{"formula": "W monomer on Al(111) with a quarter of the first-layer atoms replaced by Zr", "xc": "r²SCAN+rVV10", "remark": "the adatom is only metastable, as it can enter the surface; the adatom is metastable, as it's lower once it enters or rearranges the surface; functionals disagree on its spin; the added element's arrangement is assumed", "distance to the nearest Al atom (at its lowest site) [Å]": 2.38, "height above the clean surface's outermost atom (at its lowest site) [Å]": 1.45, "magnitude of its Hirshfeld spin moment (at its lowest site) [μB]": 1.28}